Simulation summary

clean Ru(0001), reaction Ru(tmm)(CO)3 → Ru(tmm)(CO)2* + CO* (Ru(tmm)(CO)3 = tricarbonyl(trimethylenemethane)ruthenium) at a full inhibitor layer of benzenethiol (bound by PhSH → C6H5* + S* + ½ H2; 1.9 per nm²), 1.57 nm² cell, gas at 10 Pa / transition-state theory on rev-vdW-DF2//r2SCAN+rVV10 (remark: not checked against measurements; from a constrained structure, not a true saddle; the inhibitors move aside, over an unknown barrier; the top may be a constrained point on the way into the layer; with estimated vibrations) / Arrhenius activation energy of the surface reaction starting from the adsorbed state at 250 °C 1.21 eV / log10[k(250 °C)/s⁻¹] for the adsorbed precursor state reacting 1.2 / log10 kr (reverse reaction, kr in s⁻¹) at 250 °C -4.0 / lg of the reactive collision probability at the surface at 250 °C -12.4
amorphous SiO2 with 4.1 OH per nm², reaction [C2H3O2]* + Ru(cymene)(chd) → [C2H3O2]Ru(cymene)* + chd (Ru(cymene)(chd) = (1,3-cyclohexadiene)(p-cymene)ruthenium) at a full inhibitor layer of acetic acid (bound by AcOH + OH* → C2H3O2* + H2O; 3.4 per nm²), 1.45 nm² cell / rev-vdW-DF2//r2SCAN+rVV10 (remark: not checked against measurements; from a constrained structure, not a true saddle; one patch of a glass that a learned potential made; the products lie above the transition state; the slab has a lower form) / energy of the transition state with respect to the separated reactants 2.22 eV
monoclinic ZrO2 (P2_1/c), carbon dopant on an oxygen site (CO), charge +1, spin 1/2, on the O site with 3 Zr at a mean 2.09 Å, about C1 symmetry, nucleus: Zr with 6 O at 2.05 to 2.30 Å and 1 C at 2.50 Å, 2.5 Å from the atom with the most spin / HSE (remark: this charge is never the stable one; the isotropic part lacks core polarization) / Zr-91 spin-dipolar hyperfine constant A_dip (A∥ = A_iso + 2A_dip) -9.55 MHz
P at the coincidence interface of Ir(111) with Si-terminated 3C-SiC(111), one solute atom per 0.77 nm², matched at 4:3 surface cells, rotated by 30°, SiC strained by 1.9% and 1.9% / RPBE (remark: the same calculation in r2SCAN missed its lab check; an idealized interface, with no sites tried inside the SiC; the conductor would break within itself first; includes a transfer of charge that parted faces wouldn't have) / Rice-Wang ΔW_sep per solute, solute retained on the cleaved SiC surface (< 0 embrittling) -2.02 eV
wurtzite GaN (P6_3mc), erbium dopant on a gallium site (ErGa) / HSE / only stable charge state 0.00 e
SiH2(NHtBu)2 adsorbed on TiN(111), with a full layer of O in the places of the next N, and H on one O in three, coverage 0.62 per nm², intact / r2SCAN+rVV10 (remark: an idealized termination) / surface preparation energy (distortion to the adsorption geometry) 0.17 eV / E_def(adsorbate) 0.28 eV / ΔE_int of the deformed adsorbate and slab -1.72 eV / ΔEc,nl on adsorption (nonlocal dispersion term) -0.72 eV
2H-AlN, vacancy–oxygen defect pair (VAl–ON), in its lowest form at each charge / r²SCAN (remark: the spin is unsure; not checked against measurements) / transition level ε(0/-1) measured from the VBM 1.51 eV / pressure derivative of the (0/-1) level position above the valence-band maximum 3 meV/GPa / ∂(E_CBM − ε(0/-1))/∂P 39 meV/GPa
the aqueous reaction CH3C(O)OOH + GeH(GeH3)3 → CH3COOH + Ge(OH)(GeH3)3, undissociated molecules at 1 mol/L in pure water, no explicit solvent / ωB97M-V/SMD//B3LYP-D4 (remark: checked against only a few measurements) / reaction free energy at 25 °C -351.7 kJ/mol / ΔE_rxn (electronic) -358.1 kJ/mol
zinc vacancy point defect sitting on the 180° wall between polar domains, wall plane (21-30), in ZnO with the wurtzite (B4) structure, an IDB* with a kink every 2½ cells, whose step moves those kinks, charge -2, one defect per 89 Å² of wall / r2SCAN+rVV10 (remark: not checked against measurements; uncorrected for its images' field, which can attract the wall) / barrier to the wall stepping through the defect in the more favourable direction 0.128 eV / migration barrier for the domain-wall step through the defect, harder direction 0.130 eV / overall energy barrier for the domain wall to pass the defect, easier direction 0.860 eV / Ea for domain-wall motion past the defect (overall, hard direction) 0.992 eV
gas-phase reaction Ga(iBu)Cl2 → GaCl2 + iBu / a collision-limit estimate on CCSD(T)//PBE0-D3(BJ) (remark: not checked against measurements) / upper limit of log10 k∞ (k∞ in s⁻¹) at 200 °C -14.5 / upper limit of log10 k∞ (k∞ in s⁻¹) at 300 °C -8.4 / upper limit of log10 k∞ (k∞ in s⁻¹) at 400 °C -4.2
amorphous oxide with a metal composition of In:Ga:Zn = 2:1:3, O atom (neighbours Ga at 1.90 Å (which has 4 O), Zn at 2.00 Å (4 O), Zn at 2.10 Å (4 O), In at 2.20 Å (3 O); 3.19 Å from the defect) at an O vacancy (charge +1; the missing O was bonded to 2 In and 2 Zn; nearest metals In at 1.9 Å, Zn at 2.1 Å, In at 2.4 Å, Zn at 2.5 Å and Zn at 3.5 Å) / HSE06 on r2SCAN geometries (remark: not checked against measurements; a learned potential made the glass; this form is never the stable one in HSE06) / isotropic ¹⁷O hyperfine constant a_iso -46.0 MHz / principal ¹⁷O HFCC (smallest in magnitude) -35.9 MHz / principal ¹⁷O hyperfine coupling constant of intermediate magnitude -36.1 MHz / largest-magnitude principal component of the oxygen-17 hyperfine interaction -66.0 MHz
near-interface dangling-bond defect on a C atom bonded to three Si atoms, in SiO2 on the polar (0001)/(000-1) surfaces of 4H-SiC, 0.8 Å into the 4H-SiC from interface 2, the C face, (000-1), of 4H-SiC against SiO2, total charge +1, reaction: C-H + H on an anion → bare C + H2 / r²SCAN (remark: one path at one site in one model; the same calculation in HSE06 missed its lab check) / energy of the initial state relative to the neutral dangling bond alone, H2 in the gas and a hole at the valence edge of 4H-SiC -2.75 eV
amorphous InGaZnO4, O atom (bonded to 1 In and 2 Ga; 2.97 Å from the defect) (the higher in coupling of 2 such) at an O vacancy holding one H (charge +1; as H on metal; the missing O was bonded to 2 In and 1 Ga; nearest metals Ga at 1.8 Å, In at 2.2 Å, In at 3.0 Å, Ga at 3.7 Å and Ga at 3.7 Å) / HSE06 on r2SCAN geometries (remark: such values missed their lab check; a learned potential made the glass) / oxygen-17 quadrupolar coupling C_Q 6.27 MHz
the gas-phase dissociation Ge(OMe)2 → Ge(OMe) + OCH3 / r2SCAN-D4//ωB97X-D3(BJ) (remark: not checked against measurements) / bond dissociation energy at 0 K 3.78 eV
Au (Fm-3m), free-standing [111] nanowire (d = 0.47 nm), 7 atoms per repeat / RPBE on rescaled r2SCAN geometries (remark: not checked against measurements) / formation energy per atom relative to the parent bulk crystal at 0 K 0.826 eV/atom / surface excess energy based on nominal area at 0 K 0.85 J m-2
H_i defect in amorphous In-Ga-Zn oxide, cation ratio In:Ga:Zn = 1:2:1, mean over samples / r²SCAN (remark: a learned potential made the glass; the activation energy is too high, to judge by measurements) / long-range migration barrier from the lowest-energy site, charge state +1 1.39 eV